Computed values

- am-InGaZnO4, In atom (bonded to 5 O; 3.18 Å from the defect) at an O vacancy holding one H (charge -1; as H on metal; the missing O was bonded to 1 In, 1 Ga and 1 Zn; nearest metals In at 1.8 Å, Zn at 1.9 Å, Ga at 2.1 Å, In at 2.7 Å and In at 3.5 Å): r²SCAN (remark: such values missed their lab check, which had only other elements; a learned potential made the glass; it may ionize in a larger cell; metals trap two of the electrons, and in HSE06 such forms are almost never as stable as charge +1) quadrupole coupling constant C_Q of ¹¹⁵In -155 MHz, EFG tensor asymmetry 0.45